crystal, symmetry, theory, remark, formation energy per atom [eV atom⁻¹], lab value
Co8FeNb3, "P63mc, No. 186", GGA-PBE, -, -0.1, -
MnPTe3, "C2, No. 5", r²SCAN, doubtful: it includes the strain energy of another functional's geometry, -0.1, -
pyrolusite (manganese dioxide), -, vdW-DF, not the ground state, -1.9, "formation enthalpy = -520 kJ/mol (pyrolusite, 298 K)"
Pd20Mn3P6, "Fm-3m, No. 225", GGA-PBE, -, -0.4, -
SnCu2Ag, "P-6m2, No. 187", GGA-PBEsol, -, 0.2, -
TaNbO4, Pmmm, MACE-MPA-0 (machine-learned potential), -, -2.7, -
AlInO3, "C2/m, No. 12", DFT-LDA, doubtful: it includes the strain energy of another functional's geometry, -2.5, -
InScYN3, "P3m1, No. 156", GGA-PBEsol, -, -1.2, -
PdPtSi, "F-43m, No. 216", GGA-PBE, -, -0.7, -
Hf2CaSrO6, "Pmm2, No. 25", WC, doubtful: it includes the strain energy of another functional's geometry, -3.5, -
CuAu-I-type platinum manganese, -, rSCAN, doubtful: it includes the strain energy of another functional's geometry, -0.7, -
AsSbSeTe2, R3m, PET-MAD-S 1.6+D3(BJ) (machine-learned potential), -, -0.1, -